When interfacial diffusion of Re at the Mo(110)/β-Si<sub>3</sub>N<sub>4</sub>(0001) coincidence interface (commensurate 15:2 interface supercell, rotated 19.5°, Si<sub>3</sub>N<sub>4</sub> strained 3.6%/1.5%) is calculated with RPBE (remark: the same calculation in r2SCAN missed its lab check; an idealized interface), the migration barrier of the pair of substitutional Re and a vacancy on Mo sites (along [-111]) is 2.84 eV, the migration barrier of the pair of substitutional Re and a vacancy on Mo sites (along [1-12]) is 2.84 eV, the migration barrier of the Re interstitial or interstitialcy (along [-111]) is 4.54 eV and the migration barrier of the Re interstitial or interstitialcy (along [1-12]) is 4.21 eV. When grain boundary diffusion of Re in bcc Mo along the Σ3(112)[1-10] symmetric tilt boundary is calculated with r2SCAN (remark: this method missed its lab check), the migration barrier of the pair of substitutional Re and a vacancy on Mo sites (along [1-10]) is 1.69 eV and the migration barrier of the pair of substitutional Re and a vacancy on Mo sites (along [11-1]) is 1.48 eV.